PBEsol on HSE06 geometries run on Si, In-Cr pair (In_Si–Cr_i), charge 0, spin 5/2, about C3v symmetry, nucleus: Cr with 9 Si at 2.50 to 2.81 Å and 1 In at 2.64 Å, part of the defect and with the most spin finished: spin-up minus spin-down electron count in the atom's Voronoi cell = 3.290 electrons
HSE06 run on 3C-SiC, Mn replacing Si (Mn_Si), 3C polytype, charge +1, spin 1, about Td symmetry, nucleus: Si with 4 C at 1.88 to 1.89 Å, 4.36 Å from the atom with the most spin, mean of 6 alike (remark: may be spin-contaminated) finished: spin-up minus spin-down electron count in the atom's Voronoi cell = 0.000 electrons
DD-PBE0 on HSE06 geometries run on Ge, vanadium interstitial defect, at the measured lattice, charge +2, spin 3/2, about Td symmetry, nucleus: V with 10 Ge at 2.58 to 2.86 Å, part of the defect and with the most spin finished: spin-up minus spin-down electron count in the atom's Voronoi cell = 2.449 electrons
PBEsol on HSE06 geometries run on rutile SnO2 (P4_2/mnm), N-N pair (N_O–N_O), charge -1, spin 1/2, about Cs symmetry, nucleus: Sn with 6 O at 2.04 to 2.07 Å, 4.7 Å from the atom with the most spin finished: spin-up minus spin-down electron count in the atom's Voronoi cell = -0.001 electrons
r²SCAN on HSE06 geometries run on α-Al2O3 (R-3c), C-C pair (C_Al–C_Al), charge +3, spin 1/2, about C1 symmetry, nucleus: C with 3 O at 1.26 to 1.31 Å, part of the defect, 2.83 Å from the atom with the most spin finished: spin-up minus spin-down electron count in the atom's Voronoi cell = 0.000 electrons
DD-PBE0 on HSE06 geometries run on HfZrO4 (Pc), W-H pair (W_Hf–H_i), polar orthorhombic phase, Hf and Zr in alternate (001) planes, charge 0, spin 1/2, about C1 symmetry, nucleus: Zr with 7 O at 2.04 to 2.26 Å, 3.49 Å from the atom with the most spin finished: spin-up minus spin-down electron count in the atom's Voronoi cell = 0.003 electrons
r²SCAN on HSE06 geometries run on ferroelectric orthorhombic HfO2, C-F pair (C_O–F_O), charge 0, spin 1/2, on the O site with 3 Hf at a mean 2.10 Å and the O site with 4 Hf at a mean 2.18 Å, about C1 symmetry, nucleus: Hf with 6 O at 2.07 to 2.30 Å and 1 C at 2.23 Å, 2.23 Å from the atom with the most spin (remark: this charge is never the stable one; the electron may be partly the host's own) finished: spin-up minus spin-down electron count in the atom's Voronoi cell = 0.046 electrons
r²SCAN on HSE06 geometries run on GaP, Sb replacing Ga (Sb_Ga), charge -1, spin 1/2, about C3v symmetry, nucleus: P with 3 Ga at 2.33 to 2.34 Å, 2.99 Å from the atom with the most spin finished: spin-up minus spin-down electron count in the atom's Voronoi cell = 0.130 electrons